* pristine TiN (100) facet, S atom (in F2S, which has no bond to the surface; bonded to 2 F) of reacted SF6 (split into F2S (with no bond to the surface) and 4 × F (on Ti)), surface coverage 0.86 nm⁻²: r2SCAN+rVV10 (remark: other products may be lower) d(S–F) 1.61 Å, height above the topmost non-hydrogen atom of the adsorbate-free surface 4.1 Å